Computed values

1. the reaction H2* + Cl* → HCl* + H* on Ir(111) precovered with 5.8 I per nm², 1.03 nm² cell: optB88-vdW//rev-vdW-DF2 (remark: the same calculation in rev-vdW-DF2 missed its lab check on clean surfaces' barriers) reverse barrier referenced to the products adsorbed separately 0.65 eV
2. Si<sub>2</sub>H<sub>6</sub>* dissociation to 2 SiH<sub>3</sub>* on Ru(0001) pre-covered with 5.9 O atoms/nm², supercell area of 1.02 nm²: r2SCAN+rVV10//rev-vdW-DF2 (remark: the same calculation in rev-vdW-DF2 missed its lab check on clean surfaces' barriers) reverse barrier referenced to the products adsorbed separately 0.73 eV, transition-state energy relative to the gas-phase reactant -3.99 eV
3. reaction N<sub>2</sub>H<sub>4</sub>* + F* → NH<sub>2</sub>NH* + HF* on Mo(110) precovered with 7.1 F per nm², supercell area of 1.12 nm²: optB88-vdW//rev-vdW-DF2 (remark: the same calculation in rev-vdW-DF2 missed its lab check on clean surfaces' barriers; the layer rearranges into a higher form than its reference, and a lower one may exist; an adsorbed state may be short-lived) reverse barrier referenced to the products adsorbed separately 0.27 eV
4. reaction Al(CH3)* → Al* + CH3* on Al/Ni-terminated NiAl(110) precovered with 12.8 Al per nm², supercell area of 0.94 nm²: RPBE//rev-vdW-DF2 (remark: the surface itself rearranges) reverse barrier referenced to the products adsorbed separately 0.45 eV
5. reaction CN* → C* + N* on Si-terminated CoSi2(111) precovered with 16.1 Si per nm², supercell area of 1.12 nm²: rev-vdW-DF2 (remark: this method missed its lab check on clean surfaces' barriers; the surface itself rearranges; the saddle has no imaginary mode on a rigid slab; the products may have a lower form, or attract) reverse barrier referenced to the products adsorbed separately 0.60 eV
6. reaction Mo(CO)6* → Mo(CO)5* + CO* on Si-terminated tetragonal MoSi2(112) precovered with 2.4 Cl per nm², supercell area of 1.65 nm²: RPBE//rev-vdW-DF2 reverse barrier referenced to the products adsorbed separately 1.58 eV, transition-state energy relative to the gas-phase reactant 2.13 eV
7. reaction Si2H6* → 2 SiH3* on Si-terminated C54-TiSi2(111) precovered with 4.4 CH3CH(CH3)O per nm², supercell area of 1.36 nm²: optB88-vdW//rev-vdW-DF2 (remark: the same calculation in rev-vdW-DF2 missed its lab check on clean surfaces' barriers; the surface itself rearranges; an adsorbed state may be short-lived; the layer has a lower arrangement that the search missed; counts from the reactant's rearranged layer; the top may be too high, as its layer is in a higher form than the reactant's; the search may have missed a lower arrangement of the layer; only an estimate, as no saddle converged) reverse barrier referenced to the products adsorbed separately 0.69 eV
8. reaction Co(Cp)* → Co(cyclo[CCHCHCHCH])* + H* on Co/Si-terminated CoSi(100) precovered with 13.7 Si per nm², supercell area of 1.17 nm²: r2SCAN+rVV10//rev-vdW-DF2 (remark: the same calculation in rev-vdW-DF2 missed its lab check on clean surfaces' barriers; the surface itself rearranges; the slab's lower magnetic state isn't used) reverse barrier referenced to the products adsorbed separately 2.18 eV, ΔE<sub>a</sub>,app (covered − clean), with gas-phase reference states 1.20 eV
9. reaction SiH2Cl2* → SiHCl2* + H* on Ni/Si-terminated NiSi(111) precovered with 1.9 acac per nm², 1.54 nm² cell, acac: acetylacetonate: RPBE//rev-vdW-DF2 reverse barrier referenced to the products adsorbed separately 1.16 eV, transition-state energy relative to the gas-phase reactant 0.59 eV